- Cu2BaO2 in #141, phosphorus substituting for oxygen, site fraction 1/12: r2SCAN0 (remark: doubtful) computed maximum gap around the Fermi energy 1.840 eV
- Hf3VO8 in C2/m, neutral H interstitial, 36-atom cell, from the pure elements: r2SCAN E_f -0.2 eV
- Al5RhCa in #123, cadmium substituting for aluminum (12-fold site), site fraction 1/20: PET-MAD-S 1.6 (machine-learned potential) substitutional energy 0.3 eV
- hexagonal GST147 in #164: r2SCAN50 computed maximum gap around the Fermi energy 1.793 eV, computed ε(lowest unoccupied) − ε(highest occupied) 1.793 eV [expt.: GeSb4Te7 (amorphous): optical gap = 0.5 eV (film, optical transmission)]
- CuCaO2 in #65, neutral copper-site vacancy (4-fold site), cell size N_atoms = 32: r2SCAN average outward displacement of the defect's nearest neighbors 0.692 Å, maximum host-atom displacement Δr_max 0.732 Å
- RhLiSe2 in #164: PBEsol+DMFT largest persistent d-electron local moment in the paramagnet 0.039 μB, largest instantaneous d-shell magnetic moment 1.167 μB
- Ga2NP in #8, neutral phosphorus antisite on the gallium site (site 3 of 4), cell size N_atoms = 32: PBEsol computed ε(lowest unoccupied) − ε(highest occupied) 0.000 eV
- strontium pyroantimonate (Sr2Sb2O7) in #74, nitrogen substituting for oxygen (site 2 of 3), site fraction 1/28: PBEsol total magnetic moment per cell 1 μB, largest local magnetic moment (spin contribution) 0.668 μB